{"compound": "La₂CdO₂", "space_group": "I4/mmm", "method": "r²SCAN", "remark": "the magnetic order is undecided", "magnetic moment [μB/atom]": 0.05}
{"compound": "Sc₂Si", "space_group": "Pnma", "method": "r²SCAN", "magnetic moment [μB/atom]": 0.61}
{"compound": "Er₂NiGe", "space_group": "P2₁/m", "method": "r²SCAN", "remark": "4f moments left out", "magnetic moment [μB/atom]": 0.00}
{"compound": "SrAu₂O₄", "space_group": "I4₁/a", "method": "r²SCAN", "magnetic moment [μB/atom]": 0.00}
{"compound": "AlGeO3", "space_group": "P-31m", "method": "HSEsol", "magnetic moment [μB/atom]": 0.00}
{"compound": "PbSc₂Se₄", "space_group": "Pnma", "method": "r2SCAN+rVV10", "magnetic moment [μB/atom]": 0.00}
{"compound": "SrH2Cl4", "space_group": "Fdd2", "method": "r²SCAN", "magnetic moment [μB/atom]": 0.00}
{"compound": "Rb5CuO2S", "space_group": "P4/mmm", "method": "r2SCAN+rVV10", "magnetic moment [μB/atom]": 0.00}